First-principles data

[DFT (r2SCAN)] AuCuTi2 (P4mm): interband ε2 averaged over 800–2500 nm = 25